Simulation summary

Task: estimate the a mean-field microkinetic model on optB88-vdW//rev-vdW-DF2 (worse than guessing on published processes) result for thermal ALD of NiSi with Ni(iPr-dad)2 precursor followed by SiH₃CH₃ co-reactant on NiSi(111) (Ni/Si termination) (doses: 10 Pa for 2 s then 100 Pa for 10 s, with 5 s purges, iPr-dad: 1,4-diisopropyl-1,4-diazabutadiene) (remark: this model missed its lab check; growth from the precursor alone may be false; the model has no sink for the precursor's carbon, so any that stays limits growth; no growth of NiSi, with solid C favoured; that may be false, as this functional puts deposition too far uphill).
Answer: net Ni gain per ALD cycle at a substrate temperature of 200 °C 0.00 atoms/nm², net Si gain per ALD cycle at a substrate temperature of 200 °C 0.00 atoms/nm², net Ni gain per ALD cycle at a substrate temperature of 300 °C 0.00 atoms/nm², net Si gain per ALD cycle at a substrate temperature of 300 °C 0.00 atoms/nm², net Ni gain per ALD cycle at a substrate temperature of 400 °C 0.00 atoms/nm² and net Si gain per ALD cycle at a substrate temperature of 400 °C 0.00 atoms/nm²

Task: estimate the a mean-field microkinetic model on rev-vdW-DF2 (worse than guessing on published processes) result for thermal ALD of Ni2Si on Ni-terminated δ-Ni2Si(100) (axes b < a < c) from Ni(iPr-amd)2, then SiH2Cl2 (doses: 10 Pa for 2 s then 100 Pa for 10 s, with 5 s purges, iPr-amd: N,N'-diisopropylacetamidinate) (remark: this model missed its lab check; growth from the precursor alone may be false; the model has no sink for the precursor's carbon, so any that stays limits growth; some by-products' volatility is assumed; by-products leave only because the model's crowding weakens their binding; unlimited, CVD-like growth from an endless supply of gas, off the film's composition, with solid C favoured).
Answer: net Ni gain per ALD cycle at a substrate temperature of 300 °C 59 atoms/nm² and net Si gain per ALD cycle at a substrate temperature of 300 °C 120 atoms/nm²

Q: What does a mean-field microkinetic model on rev-vdW-DF2 (worse than guessing on published processes) give for thermally driven atomic layer deposition of NiSi₂ on NiSi₂(111) (Si termination) with a Ni(η5-C5H5)2 half-cycle followed by the Si₃H₈ half-cycle (doses: 10 Pa for 2 s then 100 Pa for 10 s, with 5 s purges) (remark: this model missed its lab check; growth from the precursor alone may be false; the model has no sink for the precursor's carbon, so any that stays limits growth; self-limited growth, with solid SiC favoured)?
A: The net Ni gain per ALD cycle at a substrate temperature of 200 °C is 3.5 atoms/nm² and the net Si gain per ALD cycle at a substrate temperature of 200 °C is 7.1 atoms/nm².